Simulation summary

r²SCAN+rVV10 predicts that a surface Hf atom (bonded to 6 O, and to F of the adsorbate; 1.2 Å below the adsorbate-free surface's top heavy atom) beside intact adsorbed BF3 on bare monoclinic HfO2(001) (coverage 0.95 per nm²) (remark: the surface is metastable, as it has a lower form; partly dissociated, with a bond stretched by over 18%; at best metastable, as a reacted form is lower; a bond of the surface opens) has a shortest bond length Hf-O of 1.99 Å, a longest bond length Hf-O of 2.29 Å and a bond length Hf-F (to the adsorbate) of 2.29 Å.